DFT results

Calculations on CuAgIn2Te4 (Pm) with BEEF-vdW (remark: doubtful: it includes the strain energy of another functional's geometry) yield an energy of mixing from AgInTe2 and CuInTe2 in the Pmn21 structure of 2.001 meV/atom.